Calculated properties

hexagonal intermetallic BaPt4Zn6 (P-6m2) was studied in r²SCAN, where its volume-normalized absorption cross section of a small nanosphere in water (400–700 nm) equals 18 μm²/μm³ and its volume-normalized absorption cross section of a small nanosphere in water (700–1350 nm) equals 3.3 μm²/μm³.
Within r²SCAN, tetragonal strontium calcium indium nitride Sr2Ca2In2N (I41/amd) is found to have a volume-normalized absorption cross section of a small nanosphere in water (400–700 nm) of 18 μm²/μm³ and a volume-normalized absorption cross section of a small nanosphere in water (700–1350 nm) of 4.0 μm²/μm³.
monoclinic calcium yttrium sulfide Ca5YS6 (C2/m) was studied in r²SCAN, where its volume-normalized absorption cross section of a small nanosphere in water (400–700 nm) equals 0.94 μm²/μm³ and its volume-normalized absorption cross section of a small nanosphere in water (700–1350 nm) equals 22 μm²/μm³.
Within r²SCAN, tetragonal barium nickel silver nitride Ba2NiAgN (P4/mmm) is found to have a volume-normalized absorption cross section of a small nanosphere in water (400–700 nm) of 24 μm²/μm³ and a volume-normalized absorption cross section of a small nanosphere in water (700–1350 nm) of 10 μm²/μm³.
hexagonal lanthanum nickel tin germanide La3NiSn3Ge2 (P-62m) was studied in r²SCAN, where its volume-normalized absorption cross section of a small nanosphere in water (400–700 nm) equals 13 μm²/μm³ and its volume-normalized absorption cross section of a small nanosphere in water (700–1350 nm) equals 5.5 μm²/μm³.
tetragonal intermetallic CaYRhPd (P4mm) was studied in r²SCAN, where its volume-normalized absorption cross section of a small nanosphere in water (400–700 nm) equals 31 μm²/μm³ and its volume-normalized absorption cross section of a small nanosphere in water (700–1350 nm) equals 4.9 μm²/μm³.
tetragonal intermetallic Mg3Pd12In (P4/mmm) was studied in r²SCAN, where its volume-normalized absorption cross section of a small nanosphere in water (400–700 nm) equals 17 μm²/μm³ and its volume-normalized absorption cross section of a small nanosphere in water (700–1350 nm) equals 5.6 μm²/μm³.
Within r²SCAN, tetragonal ordered BaIn1.5Ga2.5 (P-4m2) is found to have a volume-normalized absorption cross section of a small nanosphere in water (400–700 nm) of 12 μm²/μm³ and a volume-normalized absorption cross section of a small nanosphere in water (700–1350 nm) of 4.6 μm²/μm³.
Within r²SCAN, SmCuSb2 (P4/nmm) is found to have a volume-normalized absorption cross section of a small nanosphere in water (400–700 nm) of 13 μm²/μm³ and a volume-normalized absorption cross section of a small nanosphere in water (700–1350 nm) of 6.1 μm²/μm³.
tetragonal barium platinum zinc germanide Ba2Pt4Zn3Ge (P-4m2) was studied in r²SCAN, where its volume-normalized absorption cross section of a small nanosphere in water (400–700 nm) equals 22 μm²/μm³ and its volume-normalized absorption cross section of a small nanosphere in water (700–1350 nm) equals 5.3 μm²/μm³.
LaRh4Sn (F-43m) was studied in r²SCAN, where its volume-normalized absorption cross section of a small nanosphere in water (400–700 nm) equals 16 μm²/μm³ and its volume-normalized absorption cross section of a small nanosphere in water (700–1350 nm) equals 3.0 μm²/μm³.
Within r²SCAN, Y2PdGe6 (Amm2) is found to have a volume-normalized absorption cross section of a small nanosphere in water (400–700 nm) of 14 μm²/μm³ and a volume-normalized absorption cross section of a small nanosphere in water (700–1350 nm) of 3.9 μm²/μm³.
trigonal intermetallic La2Pd3PtAl2 (P3m1) was studied in r²SCAN, where its volume-normalized absorption cross section of a small nanosphere in water (400–700 nm) equals 22 μm²/μm³ and its volume-normalized absorption cross section of a small nanosphere in water (700–1350 nm) equals 6.3 μm²/μm³.
Within r²SCAN, monoclinic intermetallic Ag2In8Ga (C2/m) is found to have a volume-normalized absorption cross section of a small nanosphere in water (400–700 nm) of 6.1 μm²/μm³ and a volume-normalized absorption cross section of a small nanosphere in water (700–1350 nm) of 1.4 μm²/μm³.
Mn6RuRh (P4/mmm) was studied in r²SCAN, where its volume-normalized absorption cross section of a small nanosphere in water (400–700 nm) equals 12 μm²/μm³ and its volume-normalized absorption cross section of a small nanosphere in water (700–1350 nm) equals 3.9 μm²/μm³.
monoclinic intermetallic PtAg2Au6 (C2/m) was studied in r²SCAN, where its volume-normalized absorption cross section of a small nanosphere in water (400–700 nm) equals 26 μm²/μm³ and its volume-normalized absorption cross section of a small nanosphere in water (700–1350 nm) equals 4.1 μm²/μm³.
InNb3S6 (P63/mcm) was studied in r²SCAN, where its volume-normalized absorption cross section of a small nanosphere in water (400–700 nm) equals 8.2 μm²/μm³ and its volume-normalized absorption cross section of a small nanosphere in water (700–1350 nm) equals 5.6 μm²/μm³.
trigonal strontium yttrium gold germanide SrYAu2Ge2 (P-3m1) was studied in r²SCAN, where its volume-normalized absorption cross section of a small nanosphere in water (400–700 nm) equals 26 μm²/μm³ and its volume-normalized absorption cross section of a small nanosphere in water (700–1350 nm) equals 4.9 μm²/μm³.
Within r²SCAN, orthorhombic barium nickel germanide BaNiGe3 (Cmcm) is found to have a volume-normalized absorption cross section of a small nanosphere in water (400–700 nm) of 16 μm²/μm³ and a volume-normalized absorption cross section of a small nanosphere in water (700–1350 nm) of 4.8 μm²/μm³.
CaY3Cu4 (R-3m) was studied in r²SCAN, where its volume-normalized absorption cross section of a small nanosphere in water (400–700 nm) equals 32 μm²/μm³ and its volume-normalized absorption cross section of a small nanosphere in water (700–1350 nm) equals 5.9 μm²/μm³.
Within r²SCAN, Ba3CuGa4 (Pmmn) is found to have a volume-normalized absorption cross section of a small nanosphere in water (400–700 nm) of 18 μm²/μm³ and a volume-normalized absorption cross section of a small nanosphere in water (700–1350 nm) of 5.5 μm²/μm³.
orthorhombic intermetallic TaW3Mo4 (Immm) was studied in r²SCAN, where its volume-normalized absorption cross section of a small nanosphere in water (400–700 nm) equals 10 μm²/μm³ and its volume-normalized absorption cross section of a small nanosphere in water (700–1350 nm) equals 4.3 μm²/μm³.
cubic plutonium tin carbide Pu3SnC (Pm-3m) was studied in r²SCAN, where its volume-normalized absorption cross section of a small nanosphere in water (400–700 nm) equals 12 μm²/μm³ and its volume-normalized absorption cross section of a small nanosphere in water (700–1350 nm) equals 4.0 μm²/μm³.
Within r²SCAN, NbMnIr2 (P4/mmm) is found to have a volume-normalized absorption cross section of a small nanosphere in water (400–700 nm) of 7.4 μm²/μm³ and a volume-normalized absorption cross section of a small nanosphere in water (700–1350 nm) of 3.6 μm²/μm³.